Cu as an interstitial at the interface of Si0.5Ge0.5 on Si(110), 1.19×10¹⁴ per cm² by r2SCAN meta-GGA (remark: the alloy is an ordered stand-in) → segregation energy (from the interior of Si) 0.01 eV, segregation energy (from the interior of Si0.5Ge0.5) -0.20 eV, partition energy (inside Si0.5Ge0.5 less inside Si) 0.21 eV
interfacial Be occupying Al or In lattice sites in the In$_{0.5}$Al$_{0.5}$As/InP(001) heterostructure, areal density 0.72 × 10¹⁴ cm⁻² by r2SCAN meta-GGA → segregation energy (from the interior of InP) -0.04 eV, segregation energy (from the interior of In0.5Al0.5As) -0.04 eV
interstitial H at the type-B CoSi$_2$(111)/Si(111) interface, areal density 1.95 × 10¹⁴ cm⁻² by r2SCAN meta-GGA (remark: the contact is strongly strained; a lone dopant may differ; an idealized interface; this method failed its lab check) → segregation energy (from the interior of Si) -1.22 eV, segregation energy (from the interior of CoSi2) -0.37 eV, partition energy (inside CoSi2 less inside Si) -0.85 eV
interstitial Na at the SiO$_2$/Si(001) interface, model with a dimer, areal density 0.42 × 10¹⁴ cm⁻² by r2SCAN meta-GGA (remark: an idealized interface; this method failed its lab check) → segregation energy (from the interior of Si) -3.06 eV
Pt(001) contact on GaN(0001) with Ga replaced by Mg at the interface, areal density 0.71 × 10¹⁴ cm⁻² by r2SCAN meta-GGA (remark: the reference site may not be converged; an idealized interface; this method failed its lab check on Si and Ge) → segregation energy (from the interior of GaN) -0.47 eV
Cu as an interstitial at the interface of AlAs on GaAs(001), 1.56×10¹⁴ per cm² by HSE06 hybrid DFT → segregation energy (from the interior of GaAs) -0.15 eV, segregation energy (from the interior of AlAs) 0.01 eV, partition energy (inside AlAs less inside GaAs) -0.16 eV
Te_Ge or Te_Si substitutional defect at the NiSi$_{0.5}$Ge$_{0.5}$(010)/Si$_{0.5}$Ge$_{0.5}$(001) interface, areal density 0.81 × 10¹⁴ cm⁻² by r2SCAN meta-GGA (remark: a nearly equal site gives another shift; an idealized interface; this method failed its lab check) → segregation energy (from the interior of Si0.5Ge0.5) -1.55 eV, segregation energy (from the interior of NiSi0.5Ge0.5) -0.79 eV, shift of the electron barrier (doped less clean) -0.18 eV
NiSi(001)/Si(001) interface with Te substituted for Si, areal density 1.12 × 10¹⁴ cm⁻² by r2SCAN meta-GGA (remark: a nearly equal site gives another shift; the contact is strongly strained; the reference site may not be converged; an idealized interface; this method failed its lab check) → segregation energy (from the interior of Si) -2.27 eV, segregation energy (from the interior of NiSi) -2.26 eV, partition energy (inside NiSi less inside Si) -0.01 eV
substitutional Zr on the Ti site at the C49-TiSi$_2$(010)/Si(001) interface, areal density 1.69 × 10¹⁴ cm⁻² by r2SCAN meta-GGA (remark: the contact is strongly strained; an idealized interface; this method failed its lab check) → segregation energy (from the interior of C49-TiSi2) -0.48 eV
PtSi(110)/Si(111) interface with S substituted for Si, areal density 0.65 × 10¹⁴ cm⁻² by r2SCAN meta-GGA (remark: another sort of site lies lower; an idealized interface; this method failed its lab check) → segregation energy (from the interior of Si) -2.05 eV, segregation energy (from the interior of PtSi) -2.47 eV, shift of the electron barrier (doped less clean) -0.06 eV
C in place of Si at the interface of Sc3Si5(11-20) on Si(001), 0.56×10¹⁴ per cm² by r2SCAN meta-GGA (remark: another sort of site lies lower; an idealized interface; this method failed its lab check) → segregation energy (from the interior of Si) -0.57 eV, segregation energy (from the interior of Sc3Si5) -1.06 eV, shift of the electron barrier (doped less clean) 0.07 eV
As in place of Si at the interface of MoSi2(001) on Si(110), 1.59×10¹⁴ per cm² by HSE06 hybrid DFT (remark: a nearly equal site gives another shift; the contact is strongly strained; the reference site may not be converged; an idealized interface; the same calculation in r2SCAN failed its lab check) → segregation energy (from the interior of Si) -0.82 eV, segregation energy (from the interior of MoSi2) -0.93 eV, partition energy (inside MoSi2 less inside Si) 0.11 eV
PtSi(110)/Si(111) interface with Bi substituted for Si, areal density 1.3 × 10¹⁴ cm⁻² by r2SCAN meta-GGA (remark: an idealized interface; this method failed its lab check) → segregation energy (from the interior of Si) -1.46 eV, segregation energy (from the interior of PtSi) -2.07 eV, partition energy (inside PtSi less inside Si) 0.61 eV, shift of the electron barrier (doped less clean) -0.03 eV
boron substituting for germanium at the Al(001)/Ge(001) interface, areal density 1.55 × 10¹⁴ cm⁻² by HSE06 hybrid DFT (remark: the reference site may not be converged; an idealized interface; the same calculation in r2SCAN failed its lab check) → segregation energy (from the interior of Ge) -0.44 eV
interfacial B occupying Ga or In lattice sites in the In$_{0.5}$Ga$_{0.5}$P/GaAs(001) heterostructure, areal density 1.56 × 10¹⁴ cm⁻² by HSE06 hybrid DFT → segregation energy (from the interior of GaAs) -0.09 eV, segregation energy (from the interior of In0.5Ga0.5P) -0.08 eV, partition energy (inside In0.5Ga0.5P less inside GaAs) -0.01 eV, shift of the band offsets (In0.5Ga0.5P less GaAs) 0.00 eV
copper in an interstitial site at the sevenfold interface of a CoSi$_2$(001) film on Si(001), areal density 0.84 × 10¹⁴ cm⁻² by r2SCAN meta-GGA (remark: another sort of site lies lower; the contact is strongly strained; an idealized interface; this method failed its lab check) → segregation energy (from the interior of Si) -1.82 eV, segregation energy (from the interior of CoSi2) -1.10 eV
GaAs/Ge(110) heterojunction with S replacing an interfacial Ge atom, areal density 1.46 × 10¹⁴ cm⁻² by HSE06 hybrid DFT (remark: another sort of site lies lower) → segregation energy (from the interior of Ge) -0.50 eV, shift of the band offsets (GaAs less Ge) 0.42 eV
arsenic substituting for silicon at the Ag(111)/Si(111) interface, areal density 0.65 × 10¹⁴ cm⁻² by r2SCAN meta-GGA (remark: the reference site may not be converged; an idealized interface; this method failed its lab check) → segregation energy (from the interior of Si) -0.84 eV
interstitially incorporated Cl at the SiO$_2$/Si(110) boundary, abrupt interface structure, areal density 1.59 × 10¹⁴ cm⁻² by r2SCAN meta-GGA (remark: another sort of site lies lower; a nearly equal site gives another shift; a lone dopant may differ; an idealized interface; this method failed its lab check) → segregation energy (from the interior of Si) -2.12 eV, potential step from the dopant (rise of SiO2's bands against Si's) 0.27 eV
substitutional Ir on the Ti site at the C49-TiSi$_2$(131)/Si(111) interface, areal density 1.3 × 10¹⁴ cm⁻² by r2SCAN meta-GGA (remark: another sort of site lies lower; an idealized interface; this method failed its lab check) → segregation energy (from the interior of C49-TiSi2) -2.44 eV, shift of the electron barrier (doped less clean) -0.12 eV
Zr in place of Ni at the interface of NiSi2(110) on Si(110), 0.8×10¹⁴ per cm² by r2SCAN meta-GGA (remark: another sort of site lies lower; an idealized interface; this method failed its lab check) → segregation energy (from the interior of NiSi2) -1.40 eV, shift of the electron barrier (doped less clean) -0.07 eV
fluorine at an interfacial interstitial position in the NiGe(001)/Ge(001) contact, areal density 1.03 × 10¹⁴ cm⁻² by r2SCAN meta-GGA (remark: another sort of site lies lower; the contact is strongly strained; an idealized interface; this method failed its lab check) → segregation energy (from the interior of Ge) -1.62 eV, segregation energy (from the interior of NiGe) -2.63 eV, partition energy (inside NiGe less inside Ge) 1.01 eV
Mo in place of Ti at the interface of TiC(111) on 4H-SiC(000-1), 0.76×10¹⁴ per cm² by r2SCAN meta-GGA (remark: an idealized interface; this method failed its lab check on Si and Ge) → segregation energy (from the interior of TiC) 0.16 eV, shift of the electron barrier (doped less clean) 0.05 eV
Fe in place of Ga or In at the interface of In0.5Ga0.5As on InP(001), 1.43×10¹⁴ per cm² by r2SCAN meta-GGA → segregation energy (from the interior of InP) -0.04 eV, segregation energy (from the interior of In0.5Ga0.5As) -0.05 eV, partition energy (inside In0.5Ga0.5As less inside InP) 0.01 eV, shift of the band offsets (In0.5Ga0.5As less InP) -0.03 eV
substitutional Y on the Ti site at the C49-TiSi$_2$(131)/Si(111) interface, areal density 1.3 × 10¹⁴ cm⁻² by r2SCAN meta-GGA (remark: an idealized interface; this method failed its lab check) → segregation energy (from the interior of C49-TiSi2) -1.64 eV, shift of the electron barrier (doped less clean) -0.10 eV
interfacial Cd occupying Al or Ga lattice sites in the AlN/GaN(0001) heterostructure, areal density 2.85 × 10¹⁴ cm⁻² by HSE06 hybrid DFT → segregation energy (from the interior of GaN) -0.03 eV, segregation energy (from the interior of AlN) -0.11 eV, partition energy (inside AlN less inside GaN) 0.08 eV
PtSi(001)/Si(001) interface with B substituted for Si, areal density 0.84 × 10¹⁴ cm⁻² by r2SCAN meta-GGA (remark: another sort of site lies lower; an idealized interface; this method failed its lab check) → segregation energy (from the interior of Si) -0.65 eV, segregation energy (from the interior of PtSi) -1.01 eV, partition energy (inside PtSi less inside Si) 0.36 eV
interstitial F at the Si$_{0.75}$Ge$_{0.25}$/Si(110) interface, areal density 1.19 × 10¹⁴ cm⁻² by r2SCAN meta-GGA (remark: the alloy is an ordered stand-in) → segregation energy (from the interior of Si) -0.04 eV, segregation energy (from the interior of Si0.75Ge0.25) 0.00 eV, partition energy (inside Si0.75Ge0.25 less inside Si) -0.03 eV
F_i at the NiSi(101)/Si(111) interface, areal density 0.97 × 10¹⁴ cm⁻² by r2SCAN meta-GGA (remark: another sort of site lies lower; an idealized interface; this method failed its lab check) → segregation energy (from the interior of Si) -1.90 eV, segregation energy (from the interior of NiSi) -3.67 eV, shift of the electron barrier (doped less clean) 0.13 eV
interfacial Be occupying Ga or In lattice sites in the In$_{0.5}$Ga$_{0.5}$P/GaAs(001) heterostructure, areal density 1.56 × 10¹⁴ cm⁻² by HSE06 hybrid DFT → segregation energy (from the interior of GaAs) -0.01 eV, segregation energy (from the interior of In0.5Ga0.5P) -0.26 eV, partition energy (inside In0.5Ga0.5P less inside GaAs) 0.24 eV
Al$_{0.5}$Ga$_{0.5}$As on (001) GaAs with S substitution for As at the interface, areal density 0.78 × 10¹⁴ cm⁻² by r2SCAN meta-GGA → segregation energy (from the interior of GaAs) -0.16 eV, segregation energy (from the interior of Al0.5Ga0.5As) 0.01 eV
O_i at the Y$_3$Si$_5$(0001)/Si(111) interface, areal density 1.3 × 10¹⁴ cm⁻² by HSE06 hybrid DFT (remark: another sort of site lies lower; an idealized interface; the same calculation in r2SCAN failed its lab check) → segregation energy (from the interior of Si) -1.41 eV, segregation energy (from the interior of Y3Si5) -0.99 eV, partition energy (inside Y3Si5 less inside Si) -0.42 eV, shift of the electron barrier (doped less clean) 0.13 eV